Calculated properties

crystal & theory & remark & result \\
\hline
cubic silicon(111) with a hexagonal potassium antimonide (0001) overlayer & r²SCAN+rVV10 with HSE06 band edges & - & valence band discontinuity ΔE$_v$ (positive if higher in K$_3$Sb) 0.119 eV; conduction band discontinuity ΔE$_c$ (positive if higher in K$_3$Sb) -0.128 eV \\
tetragonal copper indium sulfide (101) with a tetragonal germanium dioxide (110) overlayer & r²SCAN+rVV10 with HSE06 band edges & - & valence band discontinuity ΔE$_v$ (positive if higher in GeO$_2$) -2.74 eV; conduction band discontinuity ΔE$_c$ (positive if higher in GeO$_2$) -0.178 eV \\
tetragonal zinc tin arsenide (110) with a rhombohedral RbTbSe$_2$(0001) overlayer & r²SCAN+rVV10 with HSE06 band edges & 4f levels left out & valence band discontinuity ΔE$_v$ (positive if higher in RbTbSe$_2$) 0.263 eV; conduction band discontinuity ΔE$_c$ (positive if higher in RbTbSe$_2$) 2.16 eV \\
trigonal BaMg$_2$Bi$_2$(10-11) with a cubic rubidium bromide (100) overlayer & r²SCAN+rVV10 with HSE06 band edges & - & valence band discontinuity ΔE$_v$ (positive if higher in RbBr) -4.47 eV; conduction band discontinuity ΔE$_c$ (positive if higher in RbBr) 0.321 eV \\
orthorhombic ScAlN$_2$(100) [wurtzite (11-20)] with a 4H silicon carbide (10-10) overlayer & r²SCAN+rVV10 with HSE06 band edges & - & valence band discontinuity ΔE$_v$ (positive if higher in SiC) 1.04 eV; conduction band discontinuity ΔE$_c$ (positive if higher in SiC) -0.0259 eV \\
cubic iridium triphosphide (100) with an orthorhombic strontium bismuth tantalate (100) overlayer & r²SCAN+rVV10 with HSE06 band edges & - & valence band discontinuity ΔE$_v$ (positive if higher in SrBi$_2$Ta$_2$O$_9$) -3.33 eV; conduction band discontinuity ΔE$_c$ (positive if higher in SrBi$_2$Ta$_2$O$_9$) -0.288 eV \\
cubic barium fluoride (110) with a tetragonal copper gallium sulfide (110) overlayer & r²SCAN+rVV10 with HSE06 band edges & - & valence band discontinuity ΔE$_v$ (positive if higher in CuGaS$_2$) 3.96 eV; conduction band discontinuity ΔE$_c$ (positive if higher in CuGaS$_2$) -2.69 eV \\
tetragonal AgIn$_5$Se$_8$(001) with a rhombohedral strontium nitride bromide (10-14) overlayer & r²SCAN+rVV10 with HSE06 band edges & - & valence band discontinuity ΔE$_v$ (positive if higher in Sr$_2$NBr) 0.828 eV; conduction band discontinuity ΔE$_c$ (positive if higher in Sr$_2$NBr) 2.53 eV \\
tetragonal Ba$_4$As$_2$O(001) with a monoclinic HZO(001) [ferroelectric hafnia (100)] overlayer & r²SCAN+rVV10 with HSE06 band edges & - & valence band discontinuity ΔE$_v$ (positive if higher in HfZrO$_4$) -3.58 eV; conduction band discontinuity ΔE$_c$ (positive if higher in HfZrO$_4$) 1.01 eV \\
half-Heusler niobium iron antimonide (110) with a titanium dioxide (110) [P4$_2$/mnm] overlayer & r²SCAN+rVV10 with HSE06 band edges & - & valence band discontinuity ΔE$_v$ (positive if higher in TiO$_2$) -2.55 eV; conduction band discontinuity ΔE$_c$ (positive if higher in TiO$_2$) -0.432 eV \\
orthorhombic zinc silicon nitride (010) with an olivine-type beryllium aluminate (101) overlayer & r²SCAN+rVV10 with HSE06 band edges & - & valence band discontinuity ΔE$_v$ (positive if higher in BeAl$_2$O$_4$) -1.36 eV; conduction band discontinuity ΔE$_c$ (positive if higher in BeAl$_2$O$_4$) 2.17 eV \\
cubic lanthanum aluminate (110) with a rhombohedral RbTmO$_2$(10-14) overlayer & r²SCAN+rVV10 with HSE06 band edges & 4f levels left out & valence band discontinuity ΔE$_v$ (positive if higher in RbTmO$_2$) 0.309 eV; conduction band discontinuity ΔE$_c$ (positive if higher in RbTmO$_2$) 0.557 eV \\
hexagonal molybdenum disulfide (0001) with a cubic SnF$_3$(111) overlayer & r²SCAN+rVV10 with HSE06 band edges & - & valence band discontinuity ΔE$_v$ (positive if higher in SnF$_3$) -1.16 eV; conduction band discontinuity ΔE$_c$ (positive if higher in SnF$_3$) 1.37 eV \\
cubic ruthenium disulfide (100) with a titanium dioxide (112) [I4$_1$/amd] overlayer & r²SCAN+rVV10 with HSE06 band edges & - & valence band discontinuity ΔE$_v$ (positive if higher in TiO$_2$) -2.23 eV; conduction band discontinuity ΔE$_c$ (positive if higher in TiO$_2$) -0.390 eV \\
cubic strontium chloride (110) with a cubic manganese sulfide (100) overlayer & r²SCAN+rVV10 with HSE06 band edges & - & valence band discontinuity ΔE$_v$ (positive if higher in MnS) 2.65 eV; conduction band discontinuity ΔE$_c$ (positive if higher in MnS) -1.17 eV \\
tetragonal CdZnTe$_2$(100) [zincblende (110)] with a cubic strontium sulfide (100) overlayer & r²SCAN+rVV10 with HSE06 band edges & - & valence band discontinuity ΔE$_v$ (positive if higher in SrS) -1.15 eV; conduction band discontinuity ΔE$_c$ (positive if higher in SrS) 0.739 eV \\
orthorhombic ScAlN$_2$(100) [wurtzite (11-20)] with a cuprite cuprous oxide (111) overlayer & r²SCAN+rVV10 with HSE06 band edges & - & valence band discontinuity ΔE$_v$ (positive if higher in Cu$_2$O) 1.02 eV; conduction band discontinuity ΔE$_c$ (positive if higher in Cu$_2$O) -1.24 eV \\
monoclinic lanthanum niobate (22-1) with a trigonal tin diselenide (0001) overlayer & r²SCAN+rVV10 with HSE06 band edges & - & valence band discontinuity ΔE$_v$ (positive if higher in SnSe$_2$) 1.20 eV; conduction band discontinuity ΔE$_c$ (positive if higher in SnSe$_2$) -2.79 eV \\
Pm-3m ScF3(110) on Fd-3m Si(110), fit 2 & r²SCAN+rVV10 with HSE06 band edges & - & valence band discontinuity ΔE$_v$ (positive if higher in ScF$_3$) -6.40 eV; conduction band discontinuity ΔE$_c$ (positive if higher in ScF$_3$) 1.28 eV \\
R-3m KErS2(0001) on P63/mmc MoSe2(0001), fit 2 & r²SCAN+rVV10 with HSE06 band edges & 4f levels left out & valence band discontinuity ΔE$_v$ (positive if higher in KErS$_2$) 0.734 eV; conduction band discontinuity ΔE$_c$ (positive if higher in KErS$_2$) 2.53 eV \\
cubic indium phosphide (110) with an orthorhombic potassium triselenide (100) overlayer & r²SCAN+rVV10 with HSE06 band edges & - & valence band discontinuity ΔE$_v$ (positive if higher in K$_2$Se$_3$) -0.0710 eV; conduction band discontinuity ΔE$_c$ (positive if higher in K$_2$Se$_3$) 0.0305 eV \\
trigonal zirconium disulfide (0001) with a rhombohedral antimony telluride (0001) overlayer & r²SCAN+rVV10 with HSE06 band edges & - & valence band discontinuity ΔE$_v$ (positive if higher in Sb$_2$Te$_3$) 1.45 eV; conduction band discontinuity ΔE$_c$ (positive if higher in Sb$_2$Te$_3$) -0.00761 eV \\
Fm-3m K2Te(111) on I-42d CuGaSe2(103), fit 2 & r²SCAN+rVV10 with HSE06 band edges & - & valence band discontinuity ΔE$_v$ (positive if higher in K$_2$Te) 0.256 eV; conduction band discontinuity ΔE$_c$ (positive if higher in K$_2$Te) 1.67 eV \\
cubic zinc telluride (110) with a cubic zinc gallate (110) overlayer & r²SCAN+rVV10 with HSE06 band edges & - & valence band discontinuity ΔE$_v$ (positive if higher in ZnGa$_2$O$_4$) -3.15 eV; conduction band discontinuity ΔE$_c$ (positive if higher in ZnGa$_2$O$_4$) -0.764 eV \\